Relaxed structures from a DFT study of Ru on Ti's site in TiO2 (P42/mnm)

They can include metastable forms, forms that only their symmetry keeps from distorting, and reference structures, such as a clean host or a free molecule. Many lattices were held, and may come from another functional. Learned potentials proposed many of the starting structures, and made any amorphous part.

A supercell with the defect (96 O, 1 Ru and 47 Ti atoms, charge +3, net moment 1 μB), relaxed in HSE06:
144
Lattice="0 9.1924 8.8595 9.1924 0 -8.8595 0 9.1924 -8.8595" pbc="T T T"
O 7.795 7.788 -14.759
Ti 6.952 11.435 -13.35
Ti 6.88 6.923 -13.276
O 8.3 10.084 -13.293
O 7.79 7.782 -11.817
Ti 4.702 9.245 -11.809
O 6.011 10.599 -11.81
O 7.786 12.374 -11.81
Ti 9.138 13.685 -11.811
O 8.306 5.486 -10.335
Ti 6.975 6.889 -10.341
O 5.501 8.304 -10.336
O 3.711 10.086 -10.334
O 8.299 10.092 -10.336
Ti 6.915 11.467 -10.334
O 5.5 12.88 -10.336
O 8.296 14.671 -10.336
O 3.168 7.76 -8.972
O 7.774 3.196 -8.853
Ti 4.594 4.714 -8.86
O 5.997 5.998 -8.858
O 7.794 7.785 -8.857
Ti 4.703 9.238 -8.861
O 6.01 10.599 -8.861
O 3.192 12.375 -8.859
O 7.786 12.374 -8.86
Ti 4.555 13.684 -8.864
Ti 9.137 13.687 -8.862
O 6.01 15.196 -8.859
Ti 9.032 0.117 -8.757
Ti 6.806 2.381 -7.404
O 5.476 3.717 -7.381
O 3.677 5.521 -7.404
O 8.307 5.49 -7.374
Ti 6.919 6.947 -7.384
O 0.89 8.292 -7.416
O 5.485 8.293 -7.395
O 3.687 10.052 -7.404
O 8.303 10.086 -7.378
Ti 2.23 11.452 -7.368
O 5.479 12.895 -7.377
O 8.326 14.691 -7.403
Ti 6.826 16.062 -7.392
O 8.271 0.909 -7.345
Ti 2.284 6.905 -7.252
Ti 6.956 11.426 -7.323
Ti 4.594 13.77 -5.953
O 5.99 1.414 -5.897
O 3.193 3.19 -5.899
O 7.778 3.202 -5.899
Ti 4.65 4.646 -5.872
Ti 9.139 4.634 -5.91
O 1.403 6.006 -5.915
O 6.001 5.997 -5.899
O 3.186 7.787 -5.916
O 7.791 7.787 -5.905
Ti 0.011 9.093 -5.864
Ti 4.56 9.242 -5.901
O 1.403 10.59 -5.905
O 5.99 10.606 -5.912
O 3.191 12.38 -5.912
O 7.777 12.394 -5.914
Ti 9.136 13.823 -5.901
O 5.997 15.186 -5.913
O 8.28 10.109 -4.467
Ti 2.323 2.359 -4.421
O 5.489 3.71 -4.434
O 3.701 5.495 -4.428
O 8.331 5.502 -4.407
Ti 2.332 6.857 -4.354
Ti 6.91 6.956 -4.43
O 0.904 8.288 -4.424
O 5.494 8.302 -4.432
O 3.705 10.08 -4.436
Ti 2.297 11.528 -4.438
Ti 6.805 11.576 -4.409
O 0.903 12.904 -4.414
O 5.475 12.908 -4.432
O 3.673 14.713 -4.405
O 8.303 14.678 -4.436
O 5.479 17.481 -4.416
Ti 9.056 9.335 -3.054
O 3.188 3.181 -2.952
Ti 0.006 4.556 -2.951
Ti 4.68 4.599 -2.953
O 1.413 5.995 -2.953
O 6.005 5.996 -2.953
O 3.196 7.779 -2.954
O 1.406 10.59 -2.955
O 5.995 10.609 -2.958
O 3.197 12.385 -2.954
O 7.775 12.389 -2.957
Ti 4.562 13.886 -2.957
O 5.997 15.188 -2.953
O 7.804 7.802 -2.946
Ti 0.073 9.224 -2.93
Ti 4.627 9.185 -2.946
O 1.433 15.217 -2.837
O 3.167 16.954 -2.838
Ti 2.316 2.227 -1.495
O 0.885 3.698 -1.474
O 3.703 5.485 -1.476
Ti 2.352 6.835 -1.477
Ti 6.933 6.857 -1.455
O 0.898 8.3 -1.476
O 5.489 8.304 -1.477
O 3.708 10.083 -1.476
O 8.302 10.08 -1.476
Ti 2.373 11.503 -1.476
Ti 6.809 11.571 -1.476
O 0.893 12.886 -1.476
O 5.478 12.909 -1.475
O 3.679 14.711 -1.477
Ru 2.171 16.213 -1.476
O 0.937 17.444 -1.475
O 1.432 15.216 -0.113
O 1.387 1.382 -0.006
Ti 0.013 4.55 -0.004
O 1.413 5.994 0.001
O 3.195 7.779 0.002
O 7.8 7.798 -0.012
Ti 0.074 9.219 -0.027
Ti 4.626 9.183 -0.003
O 1.406 10.591 0.004
O 5.994 10.608 0.005
O 3.195 12.384 0
Ti 2.325 6.863 1.401
O 0.888 3.695 1.48
O 3.693 5.489 1.476
O 0.907 8.289 1.472
O 5.489 8.299 1.481
O 3.706 10.082 1.484
Ti 2.312 11.55 1.471
O 0.906 12.907 1.462
Ti 0.118 9.199 2.916
Ti 4.558 9.247 2.949
O 1.403 10.587 2.948
O 1.404 6.006 2.965
O 3.185 7.788 2.963
Ti 2.286 6.908 4.301
O 0.891 12.893 4.426
O 0.899 8.3 4.466
O 3.692 10.057 4.451
O 1.391 10.579 5.92
